At the HSE06 with spin-orbit coupling level, pyrochlore bismuth platinate shows an Eg,dir − Eg (HSE06+SOC) of 0.10 eV and a HSE06 band gap reduction due to spin-orbit coupling of 0.27 eV.